DFT results

Compound  Space group  System  Functional  Specific surface energy [J/m²]
Al5AsP4  Cmc2_1, No. 36  (530) slab  r²SCAN+rVV10  1.0